ZrTiS2Se2, two-dimensional crystal
functional: PBEsol
remark: doubtful: the cell and its end members may not have kept one structure
energy of mixing from TiSSe and ZrSSe as such sheets: 23.20 meV/atom